Task: estimate the TM result for hexagonal Ti2S in No. 194.
Answer: electronic DOS in a window of about ±0.2 eV centered on the Fermi energy 0.693 states/eV per atom

Q: What does DFT (r2SCAN) give for tetragonal MgCdZn2S4 in No. 82?
A: The calculated band gap is 2.63 eV.

Q: What does SevenNet-0 (machine-learned potential) give for tetragonal TiGa2Al3 in No. 115 (remark: doubtful: the cell is unstable against strain in DFT)?
A: The modulus of rigidity (Hill average) is 10.29 GPa, the Hill-averaged Young's modulus is 29.59 GPa, the stiffness matrix element C11 is 101.7 GPa, the stiffness matrix element C12 is 73.87 GPa, the stiffness matrix element C13 is 59.12 GPa and the stiffness matrix element C33 is 123.4 GPa.

Task: estimate the r²SCAN+SOC result for orthorhombic Ti2InB2 in No. 65.
Answer: electronic DOS in a window of about ±0.2 eV centered on the Fermi energy 0.374 states/eV per atom

Q: What does rMS-RPBEl give for tetragonal Cs2SeF2Br4 in No. 139?
A: The average volume per atom is 40.4 Å3/atom.

Task: estimate the hybrid DFT (HSE06) result for SrHfN2 in P4/nmm.
Answer: calculated band gap 2.23 eV

Task: estimate the hybrid DFT (HSE06) result for trigonal KLaSnF6 in No. 143.
Answer: formation energy -3.32 eV per atom

Task: estimate the PBEsol+D3 result for monoclinic K2CdCl4 in No. 12 (remark: doubtful: it includes the strain energy of another functional's geometry).
Answer: formation energy -1.72 eV per atom

Task: estimate the HSE12s result for TiSnS2Te2 in P3m1.
Answer: electronic DOS in a window of about ±0.2 eV centered on the Fermi energy 0.183 states/eV per atom

Task: estimate the PET-OMAD-S (machine-learned potential) result for orthorhombic In3Al2P4N in No. 44.
Answer: compression modulus 83 GPa

Task: estimate the CHGNet 0.3.0 (machine-learned potential) result for tetragonal Cs2MoOF5 in No. 107.
Answer: average volume per atom 22.6 Å3/atom

Task: estimate the BEEF-vdW result for Li3Ga3SSe5 in Cm (remark: doubtful: it includes the strain energy of another functional's geometry).
Answer: formation energy -0.68 eV per atom